LuGaAl2O6 [R3m]
functional: r2SCAN+D3(BJ)
remark: without LO-TO splitting
top optical phonon: 742 cm⁻¹

BaSrSn₂S₄ [P2/m, monoclinic]
functional: DFT-PBEsol
remark: without LO-TO splitting
top optical phonon: 240 cm⁻¹

TiCu₅Sb [P4/mmm, tetragonal]
functional: hybrid DFT (HSE06)
remark: without LO-TO splitting
top optical phonon: 244 cm⁻¹

Zn₆SeSTe₄ [I222, orthorhombic], -2.4% biaxial (010) strain at constant perpendicular cell length
functional: hybrid DFT (HSE06)
remark: without LO-TO splitting
top optical phonon: 290 cm⁻¹

Zr2C [P-3m1]
functional: DFT (LDA)
remark: without LO-TO splitting
top optical phonon: 570 cm⁻¹

Li₂SnI₆ [R3̄, rhombohedral]
functional: r2SCAN+D3(BJ)
remark: without LO-TO splitting
top optical phonon: 242 cm⁻¹

YNiB₂ [Amm2, orthorhombic], uniaxial [100] strain of +1.5%
functional: hybrid DFT (HSE06)
remark: without LO-TO splitting
top optical phonon: 1032 cm⁻¹

Ca₄AsSbO [I4mm, tetragonal]
functional: DFT-PBEsol
remark: without LO-TO splitting
top optical phonon: 380 cm⁻¹